Simulation summary

monoclinic Cu3AsS3Se in Cm, (010) plane strained biaxially by -1.5% / r²SCAN / calculated band gap 0.0 eV
triclinic CaGe2O5, (001) plane strained biaxially by -2.25% / HSE06 / calculated band gap 4.9 eV